compound	symmetry	case	theory	result
BaAgBiSe3	P21/m	Sb substituting for Bi, 1 in 4	optB88-vdW	calculated maximum gap around the Fermi energy 0.762 eV; calculated HOMO-LUMO energy gap ΔEHL 0.762 eV
MgY₂Ag	Fm3̄m	-	PBEsol	mean density of states in a window of roughly ±0.4 eV centred on EF 1.056 states/eV per atom